Task: estimate the MS1 result for the (110) surface plane of CsO in No. 64 (10.6 Å thick).
Answer: ionization potential (IP) 1.9 eV

Task: estimate the r2SCAN+D3(BJ)-ATM result for the (100) surface plane of AgCuHgSiS₄ in No. 82 (8.3 Å thick).
Answer: ionization potential (IP) 5.8 eV

Task: estimate the rVV10 result for the (100) surface plane of Sr₂CdO₃ in No. 71 (10.6 Å thick).
Answer: ionization potential (IP) 3.9 eV

Q: What does HISS give for the (001) surface plane of LiBeN in No. 14 (11.8 Å thick)?
A: The ionization potential (IP) is 6.0 eV.

Q: What does r2SCAN+rVV10 give for a freestanding sheet of ZrSSe in No. 10 (layer count 3)?
A: The ionization potential (IP) is 6.2 eV.

Task: estimate the r2SCAN+rVV10 result for the (010) surface plane of PbSnSTe in No. 8 (8.6 Å thick).
Answer: ionization potential (IP) 4.7 eV

Q: What does HSEsol give for the (100) surface plane of In₂GaP₂As in No. 119 (6.1 Å thick)?
A: The ionization potential (IP) is 5.4 eV.

Task: estimate the HSE06 result for the (11-20) surface plane of AlBNP in No. 156 (7.9 Å thick).
Answer: ionization potential (IP) 5.6 eV

Q: What does HISS give for the (100) surface plane of Cs₂MoOBr₅ in No. 107 (11.2 Å thick)?
A: The ionization potential (IP) is 7.4 eV.

Task: estimate the HSE12s result for a thin film exposing the (10-10) face of Rb₂O (thickness: approx. 14 Å).
Answer: ionization potential (IP) 2.0 eV

Q: What does HSE06 give for the (11-20) surface plane of Pb₂SnSTe₂ in No. 156 (11.0 Å thick)?
A: The ionization potential (IP) is 4.8 eV.

Task: estimate the HSE06 result for the (100) surface plane of KNa₂VSe₄ in No. 121 (11.2 Å thick).
Answer: ionization potential (IP) 6.1 eV

Q: What does HSEsol give for the (11-20) surface plane of SrSnS₃ in No. 148 (13.6 Å thick)?
A: The ionization potential (IP) is 6.5 eV.

Task: estimate the HSE06+D3 result for a sheet of SbS2 in C2/m (4 layers).
Answer: ionization potential (IP) 5.1 eV

Q: What does HISS give for the (100) surface plane of FrLiZnPo₂ in No. 119 (4.6 Å thick)?
A: The ionization potential (IP) is 5.1 eV.

Task: estimate the r2SCAN result for the (110) surface plane of Cd₂ZnSSe₂ in No. 36 (18.6 Å thick).
Answer: ionization potential (IP) 5.7 eV

Task: estimate the HSEsol result for the (110) surface of cotunnite (PbCl2) in Pnma (3.6 Å film).
Answer: ionization potential (IP) 7.2 eV

Q: What does vdW-DF-cx give for a freestanding sheet of PbClI in No. 156 (1-layer) (remark: doubtful)?
A: The ionization potential (IP) is 6.5 eV.

Task: estimate the rev-vdW-DF2 result for a sheet of Ga2SeS in R3m (2 layers) (remark: doubtful).
Answer: ionization potential (IP) 6.1 eV

Q: What does LDA give for the (100) surface plane of Mg₂C₃ in No. 12 (4.7 Å thick)?
A: The ionization potential (IP) is 4.6 eV.

Task: estimate the AM05 result for the (001) surface plane of TiGeO₄ in No. 14 (4.9 Å thick).
Answer: ionization potential (IP) 6.7 eV

Task: estimate the r2SCAN result for a freestanding sheet of GaSF in No. 160 (1-layer) (remark: doubtful).
Answer: ionization potential (IP) 7.4 eV

Task: estimate the r2SCAN+rVV10 result for the (100) surface plane of TlSe-type TlS (7.7 Å thick).
Answer: ionization potential (IP) 6.1 eV

Q: What does SOGGA give for a substitutional Br impurity at the At site (Br_{At}) (2-fold site) in a sheet of LaAt₃ (on 1 of 24 sublattice sites)?
A: The ionization potential (IP) is 5.5 eV.

Task: estimate the HSE06 result for the (100) surface plane of AgIn₂AsSe₂ in No. 119 (8.5 Å thick).
Answer: ionization potential (IP) 5.0 eV

Q: What does r2SCAN give for the (100) surface of CaAgAsO4 in I-4 (11.1 Å film)?
A: The ionization potential (IP) is 5.9 eV.

Q: What does r2SCAN give for the (11-20) surface plane of InGeGaTe₃ in No. 156 (6.3 Å thick)?
A: The ionization potential (IP) is 4.5 eV.

Q: What does HSE06+D3 give for a freestanding sheet of Bi₅SbSe₂Te₇ in No. 8 (layer count 2) (remark: doubtful)?
A: The ionization potential (IP) is 5.4 eV.

Q: What does PBEsol+D3 give for the (11-20) surface plane of MgCd₂S₂Te in No. 156 (8.5 Å thick)?
A: The ionization potential (IP) is 5.4 eV.

Q: What does r2SCAN give for a neutral vacancy on the Se sublattice (V_{Se}) in a sheet of BiSeBr (cell size N_atoms = 36) (remark: doubtful)?
A: The ionization potential (IP) is 6.0 eV.

Q: What does HSE06 give for the (110) surface plane of Ag₂BiSbSe₄ in No. 74 (5.7 Å thick)?
A: The ionization potential (IP) is 5.0 eV.

Task: estimate the TPSS result for the (001) surface of α-cristobalite BeF2 in P41212 (6.6 Å film).
Answer: ionization potential (IP) 9.5 eV